crystal & space group & case & theory & remark & interstitial S–vacancy binding energy without zero-point correction (positive = attractive) [eV] & zero-point-corrected vacancy binding energy E_bind of interstitial S (ZPE from r2SCAN, positive when binding is favorable) [eV] \\
\hline
molybdenum carbide Mo2C & #60 & one S atom captured by the C monovacancy, S coordinated by 6 Mo & r2SCAN+rVV10 on rescaled r2SCAN geometries & not checked against measurements; the lowest interstitial has a host atom off its site, which may take a high barrier to reach; in the undisturbed crystal it would dissolve less, bind to vacancies more strongly and perhaps move faster & 2.04 & 2.04 \\